When amorphous Si0.75Zr0.25OxNy (N/(N+O) = 0.4) is calculated with r2SCAN+rVV10 (remark: a learned potential made the glass), the mean Born charge (N) is -2.44 e, the mean Born charge (O) is -2.04 e, the mean Born charge (Si) is 3.37 e and the mean Born charge (Zr) is 4.53 e.
We ran r2SCAN+rVV10 on amorphous Si0.57C0.43 (ρ = 2.589 g/cm³) (remark: a learned potential made the glass) and found that its mean Born charge (C) is -2.93 e and its mean Born charge (Si) is 2.21 e.
We ran r2SCAN+rVV10 on amorphous Si91Al9 oxynitride with 73% N (remark: a learned potential made the glass) and found that its mean Born charge (Al) is 2.80 e, its mean Born charge (N) is -2.34 e, its mean Born charge (O) is -2.00 e and its mean Born charge (Si) is 3.26 e.
When amorphous Ti0.84Si0.09Nb0.07O2.035 is calculated with r2SCAN+rVV10 (remark: a learned potential made the glass), the mean Born charge (Nb) is 6.32 e, the mean Born charge (O) is -2.58 e, the mean Born charge (Si) is 4.28 e and the mean Born charge (Ti) is 5.26 e.
When amorphous Si0.52Al0.28B0.2O1.76 is calculated with r2SCAN+rVV10 (remark: a learned potential made the glass), the mean Born charge (Al) is 2.69 e, the mean Born charge (B) is 2.23 e, the mean Born charge (O) is -1.63 e and the mean Born charge (Si) is 3.23 e.
We ran r2SCAN+rVV10 on amorphous Zr0.67Sc0.21Hf0.12OxNy (N/(N+O) = 0.49) (remark: a learned potential made the glass) and found that its mean Born charge (Hf) is 4.92 e, its mean Born charge (N) is -3.43 e, its mean Born charge (O) is -2.77 e, its mean Born charge (Sc) is 3.80 e and its mean Born charge (Zr) is 4.97 e.
We ran r2SCAN+rVV10 on amorphous Se59Si41 (remark: a learned potential made the glass) and found that its mean Born charge (Se) is -1.21 e and its mean Born charge (Si) is 1.74 e.
We ran r2SCAN+rVV10 on amorphous In0.49Sn0.37Si0.14O1.755 (remark: a learned potential made the glass) and found that its mean Born charge (In) is 3.31 e, its mean Born charge (O) is -2.03 e, its mean Born charge (Si) is 3.32 e and its mean Born charge (Sn) is 3.99 e.